{"compound": "diamond cubic elemental silicon", "system": "Os interstitial, charge -1, spin 1/2, about D2d symmetry, nucleus: Si with 4 Si at 2.35 to 2.36 Å, 4.49 Å from the atom with the most spin, mean of 8 alike", "method": "PBEsol on HSE06 geometries", "remark": "the isotropic part lacks core polarization", "isotropic part of the ²⁹Si hyperfine tensor [MHz]": -18.1, "b(²⁹Si) (A∥ = a + 2b) [MHz]": -1.05}
{"compound": "4H-carborundum", "system": "F interstitial paired with a N substitutional on C, 4H polytype, charge +1, spin 1/2, on the quasi-cubic site of C, about Cs symmetry, nucleus: Si with 1 N at 1.79 Å and 3 C at 1.86 to 1.88 Å, 1.79 Å from the atom with the most spin, mean of 2 alike", "method": "DD-PBE0 on HSE06 geometries", "remark": "this charge is never the stable one; the isotropic part lacks core polarization", "isotropic part of the ²⁹Si hyperfine tensor [MHz]": 8.65, "b(²⁹Si) (A∥ = a + 2b) [MHz]": -1.06}
{"compound": "alpha-quartz silicon(IV) oxide", "system": "P substitutional on Si paired with an As substitutional on Si, charge -1, spin 1/2, about C1 symmetry, nucleus: Si with 4 O at 1.59 to 1.63 Å, 3.11 Å from the atom with the most spin", "method": "r²SCAN on HSE06 geometries", "remark": "this charge is never the stable one; the isotropic part lacks core polarization", "isotropic part of the ²⁹Si hyperfine tensor [MHz]": -16.1, "b(²⁹Si) (A∥ = a + 2b) [MHz]": -1.38}
{"compound": "β-trisilicon tetranitride", "space_group": "P63/m", "system": "C interstitial, charge +3, spin 1/2, about Cs symmetry, nucleus: Si with 4 N at 1.70 to 1.87 Å, 2.35 Å from the atom with the most spin, mean of 2 alike", "method": "HSE06 hybrid DFT", "remark": "the isotropic part lacks core polarization", "isotropic part of the ²⁹Si hyperfine tensor [MHz]": -28.8, "b(²⁹Si) (A∥ = a + 2b) [MHz]": -0.80}